Computed values

Formula; Symmetry; System; Functional; Remark; log10 of the diffusion coefficient in m²/s at 100 °C; log10 of the diffusion coefficient in m²/s at 400 °C; log10 of the diffusion coefficient in m²/s at 800 °C; Apparent activation energy of the diffusion coefficient at 400 °C [eV]; log10 of the diffusion pre-exponential factor D_0 (m²/s) at 400 °C
W2C; P-31m, #162; interstitial nitrogen diffusion, kick-out configuration with N in place of C at the energy minimum, transport in the fastest direction, lying within the (001) plane; r2SCAN+rVV10 + harmonic transition-state theory on rescaled r2SCAN geometries and vibrations; "not checked against measurements; the lowest interstitial has a host atom off its site, which may take a high barrier to reach; in the undisturbed crystal it would dissolve less, bind to vacancies more strongly and perhaps move faster; one saddle of the network is mostly a move of host atoms, with an assumed prefactor; most of the impurity would be trapped at vacancies, so a measured diffusivity would be lower; reaching this path from the most stable site may cost more"; -21.0; -14.9; -12.1; 1.00; -7.4